Simulation summary

compound; space group; system; functional; remark; result
zinc-blende ZnS; F-43m; As on S's site; HSE; not checked against measurements; emission linewidth at room temperature for electron capture by the 0 charge state 0.40 eV
cubic SrTiO3; No. 221; Ni_i; DD-RSH-CAM; "a lower state may be missing; this method missed its lab check on levels"; FWHM at room temperature of the luminescence from hole capture by a centre of charge +1 0.81 eV
monoclinic As2Se3; -; Cl_Se, Wyckoff position 4e, coordinated by 2 As at 2.41 Å on average; DD-RSH-CAM; this method missed its lab check on levels; FWHM at room temperature of the luminescence from hole capture by a centre of charge 0 0.40 eV
ferroelectric orthorhombic ZrO2; -; Ag_i; DD-RSH-CAM; "a lower state may be missing; the carriers may be the host's own; this method missed its lab check on levels"; emission linewidth at room temperature for electron capture by the +2 charge state 0.73 eV
hafnon (HfSiO4); -; B_O; HSE; a charge may not be stable; FWHM at room temperature of the luminescence from hole capture by a centre of charge +2 0.99 eV
ordered In0.125Al0.875N; No. 8; Ta_Al, ordered alloy, Wyckoff position 4b, coordinated by 4 N at an average distance of 1.90 Å; DD-RSH-CAM; -; FWHM at room temperature of the luminescence from hole capture by a centre of charge +1 0.66 eV
alpha-Al2O3; No. 167; Mo_Al; DD-RSH-CAM; -; emission linewidth at room temperature for electron capture by the +1 charge state 0.83 eV
ferroelectric LiTaO3; -; Sb_Ta; DD-RSH-CAM; -; emission linewidth at room temperature for electron capture by the +1 charge state 0.81 eV
α-Si3N4; P31c; interstitial Ta; DD-RSH-CAM; "a lower state may be missing; this method missed its lab check on levels"; emission linewidth at room temperature for electron capture by the +2 charge state 0.54 eV
C; Fd-3m; Br on C's site; HSE; -; FWHM at room temperature of the luminescence from hole capture by a centre of charge 0 0.53 eV
bixbyite Dy2O3; -; Mo_Dy, site 8a, first coordination shell 6 × O, average site–O distance 2.28 Å; HSE; -; emission linewidth at room temperature for electron capture by the +2 charge state 0.70 eV
cubic BAs; -; F_As; DD-RSH-CAM; -; emission linewidth at room temperature for electron capture by the +1 charge state 0.25 eV